Calculated properties

Formula; Symmetry; measured; Method; Result
NiCaBN; #129; -; r²SCAN; "highest vibration at Γ, without the longitudinal shift 1271 cm⁻¹; lowest optical vibration 143 cm⁻¹; root-mean-square frequency of the vibrations 456 cm⁻¹"
TlLaCd3Se5; P3m1; -; r2SCAN+rVV10; calculated least direct gap 1.38 eV
CdS2C2N2; #12; CdS2C2N2 (phase not stated): formation enthalpy = 12.43 kcal/mol (298 K); r²SCAN; formation energy 0.06 eV per atom
SnIn2CdTe4; #23; -; HSE06; calculated band gap 0.00 eV